[r2SCAN+rVV10] single Ag atom on freestanding pristine monolayer 1T-HfSe2 (remark: this method missed its lab check; may not be converged): transition-state energy for penetration relative to the free atom = 1.03 eV, energy at the through-sheet saddle point with respect to bulk silver = 4.20 eV
[ωB97X-D3(BJ)] gaseous TeMeCl, name: chloro(methyl)tellurium: r(Te-C) = 2.116 angstrom, r(Te-Cl) = 2.329 angstrom, C–Te–Cl valence angle = 94 °
[optB86b-vdW on r2SCAN geometries] Ta4N5 (I4/m), Co migration by the interstitial mechanism (remark: not checked against measurements; a lower path may be missing): migration energy for three-dimensional diffusion = 4.41 eV, dissolution energy of Co at the rate-limiting saddle point (reference: bulk cobalt) = 6.50 eV
[ωB97M-V/SMD//B3LYP-D4] third transition state in the aqueous cleavage of the Si-O bond of Si(OSiH3)(OH)2-OSiH3 (a cluster model of SiO2) by HF2⁻ with NH4⁺, 3 further explicit waters, etchant at 1 mol/L, its parts already together, associative path; at this point: Si-O breaks: Si(central)–O(leaving) Wiberg index = 0.21, intrinsic atomic orbital (IAO) charge on the Si center = 1.94 e, leaving O atom charge (IAO) = -0.87 e
[rev-vdW-DF2] the reaction SiI(CH3)2* → Si(CH3)2* + I* on Cu(111): stretched Si-I bond length in the TS geometry (bond breaking) = 3.83 angstrom, imaginary frequency of the transition state (magnitude, rigid slab) = 23 cm⁻¹, net Bader charge on the adsorbate in the activated complex = -0.05 e, ZPVE correction to the forward barrier height = -0.02 eV
[DD-PBE0 on HSE06 geometries] monoclinic HfO2 (P21/c), S on O's site, charge +1, spin 1/2, on the O site with 3 Hf at a mean 2.08 Å, about C1 symmetry, nucleus: S with 2 O at 2.35 to 2.58 Å and 4 Hf at 2.43 to 2.89 Å, part of the defect and with the most spin (remark: this charge is never the stable one): ³³S quadrupolar coupling constant CQ = -32.3 MHz, N↑ − N↓ in the atom's Voronoi cell = 0.544 electrons
[ωB97M-V//ωB97X-D3(BJ)] fragmentation of an isolated YCl3(C2H4) molecule into YCl3⁻ and C2H4 upon electron attachment (remark: not checked against measurements): 0 K thermochemical threshold energy = -0.64 eV
[HSE06 on r2SCAN+rVV10 geometries] free-standing rutile (P42/mnm) TiO2(001) slab with 5 cation layers, bare (remark: not checked against measurements; the k-mesh can miss a band edge): mean IE of the two faces = 6.79 eV, electron affinity averaged over both surfaces = 3.36 eV, calculated VBM–CBM gap (counting any surface states) = 3.4 eV
[r2SCAN+rVV10] Pt(111) with 8.4 F per nm² on its terrace, etch step *PtF3 + *F → PtF4(g) (the Pt is an adatom, and takes F from the terrace), 1.07 nm² cell (remark: its electronic state is in doubt): zero-point-energy contribution to the activation barrier = -0.01 eV
[optB88-vdW//rev-vdW-DF2] reaction Ru(EtCp)(dmpd)* → Ru(cyclo[C(CH2CH3)CCHCHCH])(dmpd)* + H* on Ru(10-15), dmpd: 2,4-dimethylpentadienyl (remark: the same calculation in rev-vdW-DF2 missed its lab check; the barrier may be far too high, as the path may not begin at the reactant's lowest pose): activation barrier relative to the adsorbed reactant = 1.13 eV, energy of the activated complex relative to the reactant in the gas phase = -3.05 eV
[LAK ΔSCF on r2SCAN geometries] amorphous mixed oxide of indium, gallium and zinc in the atomic proportions 5:1:6, O atom (neighbours Zn at 1.93 Å (which has 4 O), Zn at 1.96 Å (4 O), In at 2.09 Å (6 O)), defect-free, quenched sample 3 (remark: not checked against measurements; a learned potential made the glass): O 1s binding energy relative to the average for oxygen in the defect-free film = -0.74 eV
[HSE06-D3(BJ)//r2SCAN+rVV10] hydroxylated m-ZrO2(-111) slab carrying 4.5 bridging OH per nm², reaction O-H* + Ru(EtCp)2 → O-Ru(EtCp)* + EtCpH (Ru(EtCp)2 = bis(ethylcyclopentadienyl)ruthenium) at a full inhibitor layer of acetylacetone (enol) (bound by Hacac + OH* → C5H7O2* + H2O; 3.0 per nm²), 1.33 nm² cell (remark: not checked against measurements; from a constrained structure, not a true saddle): ETS relative to the separated reactants = 5.03 eV, reaction barrier from the adsorbed state = 5.73 eV, shift of the transition-state energy by the inhibitor, inhibited less uninhibited surface, each at its best site = 4.25 eV
[r2SCAN] YAl3N4 (Cm), As on Y's site, an ordered alloy (remark: this charge state isn't settled): nearest-neighbor As-N distance (charge state +2) = 1.79 angstrom, displacement of As from the lattice site in charge state +2 = 0.03 angstrom, nearest-neighbor As-N distance (charge state +1) = 1.85 angstrom, displacement of As from the lattice site in charge state +1 = 0.07 angstrom, nearest-neighbor As-N distance (charge state 0) = 1.86 angstrom, displacement of As from the lattice site in charge state 0 = 0.10 angstrom
[scalar-relativistic PBE0] Ar–Xe pair (neutral atoms, isolated), lowest electronic state found, relative to the separate atoms (remark: the same calculation in r2SCAN missed its lab check on noble gases' repulsion below 80 eV): energy relative to the separated atoms at R = 3.25 Å = 0.149 eV, energy relative to the separated atoms at R = 3.5 Å = 0.054 eV, energy relative to the separated atoms at R = 3.75 Å = 0.016 eV
[HSE06] orthorhombic Si2CN4 (No. 41), Cl_N defect, on the 8b site with 1 C neighbours at a mean 1.21 Å (remark: the host's gap may be too narrow): (0/+2) charge transition level above the VBM = 0.46 eV, (0/+2) charge transition level below the CBM = 5.35 eV
[harmonic transition-state theory on r2SCAN+rVV10//rev-vdW-DF2] BH2OH* → BHOH* + H* on W(110) (remark: the same calculation in rev-vdW-DF2 missed its lab check on barriers): base-10 logarithm of the forward reaction rate constant in s⁻¹ at 200 °C = 10.9, base-10 logarithm of the forward reaction rate constant in s⁻¹ at 300 °C = 11.4, base-10 logarithm of the forward reaction rate constant in s⁻¹ at 400 °C = 11.8, log10 kb (s⁻¹ per site, unit coverages) at 300 °C = 8.0, common logarithm of the reaction probability per molecule striking the surface from the gas at 300 °C = 0.0